First-principles data

Y2GeP in C2/m, temperature: 300
functional: HSE
proportion of heat-carrying phonon scattering due to 4-phonon interactions at 300 K (Peierls-Boltzmann equation, HSE06 hybrid functional): 5.7 %
Λ at κ_cum/κ_L = 0.5 (HSE06 phonon BTE, 300 K): 33.2 nm

InAsTe3 in P21/m
functional: HSE06+D3
proportion of heat-carrying phonon scattering due to 4-phonon interactions at 300 K (Peierls-Boltzmann equation, HSE06 hybrid functional): 5.7 %
Λ at κ_cum/κ_L = 0.5 (HSE06 phonon BTE, 300 K): 22.0 nm

Zn4B6O13 in I-43m, temperature: 300
functional: HSE
proportion of heat-carrying phonon scattering due to 4-phonon interactions at 300 K (Peierls-Boltzmann equation, HSE06 hybrid functional): 4.0 %

CaV2(PO4)2F2 in C2, temperature: 300
functional: HSE
proportion of heat-carrying phonon scattering due to 4-phonon interactions at 300 K (Peierls-Boltzmann equation, HSE06 hybrid functional): 18.4 %
Λ at κ_cum/κ_L = 0.5 (HSE06 phonon BTE, 300 K): 1.6 nm

Li2Ga7 in R3m, temperature: 300
functional: HSE
proportion of heat-carrying phonon scattering due to 4-phonon interactions at 300 K (Peierls-Boltzmann equation, HSE06 hybrid functional): 9.4 %
Λ at κ_cum/κ_L = 0.5 (HSE06 phonon BTE, 300 K): 49.3 nm

Sn2Te3 in Pnma, temperature: 300
functional: HSE06+D3
proportion of heat-carrying phonon scattering due to 4-phonon interactions at 300 K (Peierls-Boltzmann equation, HSE06 hybrid functional): 16.6 %
Λ at κ_cum/κ_L = 0.5 (HSE06 phonon BTE, 300 K): 10.6 nm

Gd2ZrO5 in Cmcm, temperature: 300
functional: HSE
proportion of heat-carrying phonon scattering due to 4-phonon interactions at 300 K (Peierls-Boltzmann equation, HSE06 hybrid functional): 4.7 %
Λ at κ_cum/κ_L = 0.5 (HSE06 phonon BTE, 300 K): 67.9 nm

Si2Te in Cmcm, temperature: 300
functional: HSE06+D3
proportion of heat-carrying phonon scattering due to 4-phonon interactions at 300 K (Peierls-Boltzmann equation, HSE06 hybrid functional): 13.0 %
Λ at κ_cum/κ_L = 0.5 (HSE06 phonon BTE, 300 K): 26.1 nm

Y2FeSbO7 in Imma, temperature: 300
functional: HSE
proportion of heat-carrying phonon scattering due to 4-phonon interactions at 300 K (Peierls-Boltzmann equation, HSE06 hybrid functional): 18.4 %
Λ at κ_cum/κ_L = 0.5 (HSE06 phonon BTE, 300 K): 10.4 nm

Ge3Sb4O12 in I-43d
functional: HSE
proportion of heat-carrying phonon scattering due to 4-phonon interactions at 300 K (Peierls-Boltzmann equation, HSE06 hybrid functional): 8.3 %

LiNiMnO4 in Imma, temperature: 300
functional: HSE
proportion of heat-carrying phonon scattering due to 4-phonon interactions at 300 K (Peierls-Boltzmann equation, HSE06 hybrid functional): 2.3 %
Λ at κ_cum/κ_L = 0.5 (HSE06 phonon BTE, 300 K): 71.4 nm

MgMnTe2 in P-4m2, temperature: 300
functional: HSE
proportion of heat-carrying phonon scattering due to 4-phonon interactions at 300 K (Peierls-Boltzmann equation, HSE06 hybrid functional): 25.0 %
Λ at κ_cum/κ_L = 0.5 (HSE06 phonon BTE, 300 K): 265.7 nm

La2PbO in R-3m, temperature: 300
functional: HSE
proportion of heat-carrying phonon scattering due to 4-phonon interactions at 300 K (Peierls-Boltzmann equation, HSE06 hybrid functional): 15.0 %
Λ at κ_cum/κ_L = 0.5 (HSE06 phonon BTE, 300 K): 18.9 nm

Sc6IrO12 in R-3, temperature: 300
functional: HSE
proportion of heat-carrying phonon scattering due to 4-phonon interactions at 300 K (Peierls-Boltzmann equation, HSE06 hybrid functional): 14.5 %
Λ at κ_cum/κ_L = 0.5 (HSE06 phonon BTE, 300 K): 50.4 nm

elpasolite Rb2NaCuF6, temperature: 300
functional: HSE
proportion of heat-carrying phonon scattering due to 4-phonon interactions at 300 K (Peierls-Boltzmann equation, HSE06 hybrid functional): 23.9 %
Λ at κ_cum/κ_L = 0.5 (HSE06 phonon BTE, 300 K): 19.8 nm

Na2Ni3O6 in C2/m, temperature: 300
functional: HSE
proportion of heat-carrying phonon scattering due to 4-phonon interactions at 300 K (Peierls-Boltzmann equation, HSE06 hybrid functional): 10.3 %
Λ at κ_cum/κ_L = 0.5 (HSE06 phonon BTE, 300 K): 22.5 nm

SrNi2F6 in P-31m, temperature: 300
functional: HSE
proportion of heat-carrying phonon scattering due to 4-phonon interactions at 300 K (Peierls-Boltzmann equation, HSE06 hybrid functional): 7.8 %
Λ at κ_cum/κ_L = 0.5 (HSE06 phonon BTE, 300 K): 25.4 nm

GdBiTe3 in R3m
functional: HSE06+D3
proportion of heat-carrying phonon scattering due to 4-phonon interactions at 300 K (Peierls-Boltzmann equation, HSE06 hybrid functional): 6.9 %
Λ at κ_cum/κ_L = 0.5 (HSE06 phonon BTE, 300 K): 36.8 nm

spinel Ni2GeO4, temperature: 300
functional: HSE
proportion of heat-carrying phonon scattering due to 4-phonon interactions at 300 K (Peierls-Boltzmann equation, HSE06 hybrid functional): 3.4 %
Λ at κ_cum/κ_L = 0.5 (HSE06 phonon BTE, 300 K): 188.6 nm

Mn2VO5 in C2/m, temperature: 300
functional: HSE
proportion of heat-carrying phonon scattering due to 4-phonon interactions at 300 K (Peierls-Boltzmann equation, HSE06 hybrid functional): 19.7 %
Λ at κ_cum/κ_L = 0.5 (HSE06 phonon BTE, 300 K): 11.4 nm

Gd3ScO6 in R-3, temperature: 300
functional: HSE
proportion of heat-carrying phonon scattering due to 4-phonon interactions at 300 K (Peierls-Boltzmann equation, HSE06 hybrid functional): 2.6 %
Λ at κ_cum/κ_L = 0.5 (HSE06 phonon BTE, 300 K): 124.2 nm

CuGeAsSe in Pmn21, temperature: 300
functional: HSE
proportion of heat-carrying phonon scattering due to 4-phonon interactions at 300 K (Peierls-Boltzmann equation, HSE06 hybrid functional): 13.4 %
Λ at κ_cum/κ_L = 0.5 (HSE06 phonon BTE, 300 K): 187.2 nm

MgNi2F6 in P42/mnm, temperature: 300, grain: 20
functional: HSE
proportion of heat-carrying phonon scattering due to 4-phonon interactions at 300 K (Peierls-Boltzmann equation, HSE06 hybrid functional): 6.3 %
Λ at κ_cum/κ_L = 0.5 (HSE06 phonon BTE, 300 K): 27.6 nm

AgIn3Sb2Te2 in P-4m2, temperature: 300
functional: HSE
proportion of heat-carrying phonon scattering due to 4-phonon interactions at 300 K (Peierls-Boltzmann equation, HSE06 hybrid functional): 22.9 %
Λ at κ_cum/κ_L = 0.5 (HSE06 phonon BTE, 300 K): 83.0 nm